Simulation summary

## C40 chromium disilicide (P6₂22)
DFT-r2SCAN results
formation energy: -0.25 eV/atom
observed: formation enthalpy = -100.5 kJ/mol (hexagonal, 298 K)

## Ir1 Ni3 Te8 (C2/m)
r2SCAN+rVV10 results
formation energy: -0.26 eV/atom

## Al1 Fe1 Nb1 (Amm2)
DFT-r2SCAN results
formation energy: -0.30 eV/atom

## antifluorite Ag2Te (Fm-3m)
DFT-r2SCAN results
formation energy: -0.05 eV/atom
observed: Ag2Te (orthorhombic): formation enthalpy = -36 kJ/mol (298 K)

## Ga12 Ir1 Sc4 (Im-3m)
DFT-r2SCAN results
formation energy: -0.56 eV/atom

## BaS2 (C2/c)
DFT-r2SCAN results
formation energy: -1.67 eV/atom

## As2 Mg2 Zn1 (P3m1)
DFT-r2SCAN results
formation energy: -0.61 eV/atom

## In3 Te1 (R-3m)
r2SCAN+rVV10 results
formation energy: -0.17 eV/atom